Simulation summary

| compound | case | method | remark | result |
|---|---|---|---|---|
| S substituting for Mo at the coincidence interface of tetragonal MoSi2(110) with two sheets of graphene | one solute in every 0.71 nm², 4:13 surface cells coincident, 13.9° twist, graphene lattice strained by 2.1% and 1.8% | r2SCAN+rVV10 | not checked against measurements; an idealized interface, with no sites tried inside the graphene | substitutional-solute segregation energy to the MoSi<sub>2</sub> fracture surface from bulk MoSi<sub>2</sub> (negative for favorable segregation) -6.55 eV |
| [Hf(H<sub>3</sub>SiO<sub>4</sub>)(OH)<sub>5</sub>]2- in aqueous media | octahedral, singlet, ligand bound by 1 O, protonated at O ×3; ligand, in any protonation state: silicate | B3LYP-D4/C-PCM with no outer waters | - | largest harmonic vibrational wave number ν̃ 3840 1/cm |